Simulation summary

According to r²SCAN, orthorhombic Pt3Pb2 [Pnma] has a theoretical VBM–CBM gap of 0.00 eV.

At the r²SCAN level, LiPd2Al [Fm-3m] shows an E_f of -0.81 eV per atom.

At the PBEsol level, monoclinic Hf4NbC4N [Cm] shows an E_f of -1.13 eV per atom.

At the r²SCAN level, tetragonal Nb4N5 [I4/m] shows a magnetization M of 0.00 μ_B/atom.

At the r²SCAN level, the (01-15) surface of LiNbO3-type ZnSnO3 [R3c] (remark: may be polar) shows a specific surface energy of 1.64 J/m^2.

At the r2SCAN+rVV10 level, CuSbAs2 [I-42d] shows a magnetization M of 0.00 μ_B/atom.

At the a search for surface states (r2SCAN+rVV10) level, Ca3AsN [Pnma] (remark: may differ on a face or cut of like energy) shows a theoretical energy range of the band gap covered by surface states of 0.60 eV, a theoretical energy by which filled surface states extend into the bandgap of 0.00 eV and a theoretical in-gap extent of unoccupied surface states below the bulk CBM of 0.60 eV.

At the r2SCAN+rVV10 level, tetragonal HfTa2Ge [P4_2/n] (face: (0 0 1)) shows a Wulff-averaged surface energy of 2.49 J/m^2, a largest {hkl} Wulff area fraction of 30 %, a flatness of the crystal's equilibrium form of 1, a crystal elongation from the Wulff construction of 1.08, a sphericity of the Wulff shape of 0.96 and a formation energy E_f of 5 nm NPs of -0.067 eV per atom.

At the r²SCAN level, monoclinic scandium tantalate [C2/m] shows a magnetization M of 0.00 μ_B/atom.

According to r²SCAN, tetragonal Zr11N16 [P-4] has a magnetization M of 0.00 μ_B/atom.

According to RPBE, the (100) facet of monoclinic Mn2Ni3Ga [C2/m] (slab: large) has a RPBE adsorption energy of C of 1.84 eV, a RPBE adsorption energy of O of 0.07 eV and a DFT-RPBE ΔΔE_ads(C − O) of 1.77 eV.

At the the study of adsorption in HSE06+D4 (starting from r2SCAN's structures) level, the (0001) facet of trigonal Nb4CuC3Bi [P3m1] shows an E_ads(H) from HSE06+D4 of -0.52 eV.

According to r²SCAN, orthorhombic scandium tungstate has a bulk modulus of 35 GPa.

At the r²SCAN level, orthorhombic LaNiSn2 [Cmcm] shows a bulk modulus of 83 GPa.

At the r2SCAN+rVV10 level, Sc5Ti3N8 [R-3m] shows a magnetization M of 0.00 μ_B/atom.

At the r²SCAN level, the (111) surface of CdSc2S4 [Fd-3m] shows a specific surface energy of 0.84 J/m^2.

At the r2SCAN+rVV10 level, the (112) surface of TlBiO3 [Pcca] shows a specific surface energy of 0.73 J/m^2.

According to r²SCAN, monoclinic LuTi8O6 [P2/m] has a modulus of rigidity (G) of 117 GPa and a Young's modulus of 288 GPa.

According to r²SCAN, the (001) facet of double perovskite Sr2MgTeO6 [I4/m] (remark: may be polar) has a specific surface energy of 1.41 J/m^2.

According to rVV10, trigonal ScTe2 [P-3m1] has a V/N of 31.2 Å^3/atom.

At the learned potential, on a structure that it relaxed and DFT didn't level, the (001) facet of monoclinic Ag7Ga6Te13 [C2] (slab: large) shows an adsorption energy of COOH predicted by a machine-learned interatomic potential on its own optimized structure, with no DFT optimization of -0.66 eV, an adsorption energy of HCOO predicted by a machine-learned interatomic potential on its own optimized structure, with no DFT optimization of -0.41 eV and a COOH adsorption energy minus HCOO adsorption energy from a machine learning potential on its own optimised structure without DFT reoptimisation of -0.25 eV.

According to r²SCAN, hexagonal Re8B8H [P-6m2] (no spin) has a V/N of 10.1 Å^3/atom.

According to r2SCAN+rVV10, monoclinic KNbSe2 [P2_1/m] has a calculated density of 5.24 g/cm³, an energy above the lowest-energy combination of other phases of 44 meV per atom, an atomization energy per atom of 4.44 eV per atom and a DOS(EF) of 0.27 per eV per atom.

According to HSE06, tetragonal La2InO2 [I4/mmm] has a theoretical direct gap Eg^dir of 0.18 eV.